Simulation summary

Compound, Space group, System, Theory, Distance of the Co acceptor transition level from the nearest band edge [eV]
cotunnite HfO2, Pnma, Co on Hf's site, "derived from HSE06, and from the study of a defect (r2SCAN, against HSE06's band edges)", 1.21